Calculated properties

Pb3ZnSSe3 (Amm2, no. 38) / PET-OMAD-S (machine-learned potential) / atomic volume 26.9 A^3/atom
Nb3Ti2Mo4 (P-3m1, no. 164) / MACE-MPA-0 (machine-learned potential) / K0 190 GPa
CdZn3O4 (R3m) / vdW-DF3-opt2 / atomic volume 13.0 A^3/atom
BeC2 (P42/mnm, no. 136) / r²SCAN+rVV10 / atomic volume 9.6 A^3/atom